Calculated properties

HSE06@PBE gives Rb₁₂IClBr₁₀ (space group C2/m) a calculated E_g^dir of 4.793 eV.
HSE06@PBE gives CdSSe₄ (space group Pmn2₁) (+0.8% uniaxial strain along [100]) a calculated E_g^dir of 1.336 eV.
PBE0 predicts that a 2D sheet of SiF₄ has a calculated E_g^dir of 10.06 eV.
HSEsol gives a sheet of Sn4S5Se3 (-1% uniaxial strain in its plane, at right angles to a shortest lattice vector) a calculated E_g^dir of 1.664 eV.